Computed values

Crystal; Space group; Case; Method; Remark; Result
tetragonal Cs2VF4 (cesium vanadium fluoride); #139; S_F center (next to 1 V), 1 out of 20; HSE06 hybrid DFT; not the ground state; "calculated widest gap near the Fermi level 1.689 eV; calculated gap between filled and empty levels 0.670 eV; net spin moment of the cell 14 μB; largest spin moment on one atom 2.697 μB"
orthorhombic CuGeO3; Pmma; Li substituting for Ge, 1 in 6; r2SCAN+rVV10; not the ground state; substitution energy 3.17 eV